SevenNet-l3i5 (machine-learned potential) predicts that TiNbGe4 (F222) has a volume of 16.3 Å^3/atom.
PET-OMat-S (machine-learned potential) gives ZnMnCdMg₃O₆ (Cm) a volume of 13.3 Å^3/atom.
PET-OMat-S (machine-learned potential) gives a neutral In vacancy (10-fold site) in KCo2In9 (P6/mmm) (24-atom cell, from the pure elements) a formation energy of 0.87 eV.
PBEsol gives the (100) surface plane of BiCuOTe (P4/nmm) (thickness t = 4.0 Å) a γ_surf of 0.39 J m-2.
r²SCAN predicts that the (111) surface plane of L12 Ni₃Cu (thickness t = 10.1 Å) (remark: doubtful) has a work function φ of 5.02 eV.
vdW-DF-cx gives the (112̄0) surface plane of MgS₂ (R3̄m) (thickness t = 9.8 Å) a calculated E_gap of 1.09 eV.
PBEsol predicts that a neutral Ga-on-P antisite (Ga(P)) (next to 2 Al and 2 Ga) in Al₅GaP₃Sb₃ (P1) (24-atom host supercell, chemical potentials taken from the elemental phases) (remark: doubtful: it includes the strain energy of another functional's geometry) has a formation energy of 1.65 eV.
PBE+D3(BJ) gives the (110) surface of LiZnN (F-43m) (10.3 Å film) an ionization potential of 3.72 eV.
PBE predicts that ordered Ga₀.₇₅Al₀.₂₅Sb (Pm) has a cell parameter a of 10.46 angstrom, a lattice parameter b of 4.387 angstrom and a lattice parameter c of 10.46 angstrom.
PBEsol predicts that Mo substituting for Nb in TaNbCo4 (F-43m) (1 in 4) has an energy of substitution of 0.55 eV.
LDA predicts that a neutral Ga-on-In antisite (Ga(In)) (site 3 of 3) in GaIn₅P₆ (P4̄m2) (24-atom host supercell, chemical potentials taken from the elemental phases) has a formation energy of -0.30 eV.
PBE gives the (11-20) surface of Cu2InAlO4 (R-3m) (7.7 Å film) an ionization potential of 4.39 eV.